| crystal | space group | method | result |
|---|---|---|---|
| Sn3CuPt4Sr2 | No. 115 | r2SCAN | D(EF) 0.46 per eV per atom |
| Al3Zn2 | No. 12 | r2SCAN | shortest Zn–Zn bond length 2.60 Å; nearest-neighbour bond length d(Zn–Al) 2.63 Å; shortest Al–Al bond length 2.70 Å |